Crystal	System	Method	Remark	¹⁷O quadrupolar coupling constant C_Q [MHz]
amorphous InGaZnO4 (cooled at 270 K/ps)	O atom (bonded to 1 Ga and 3 Zn; 2.72 Å from the defect) at an O vacancy holding one H (charge +1; as H on metal; the missing O was bonded to 2 In and 2 Zn; nearest metals Zn at 1.8 Å, Zn at 1.8 Å, In at 2.6 Å, In at 2.7 Å and Ga at 2.8 Å)	HSE06 on r2SCAN geometries	such values missed their lab check; a learned potential made the glass; the sign means little, as η is near 1	-2.99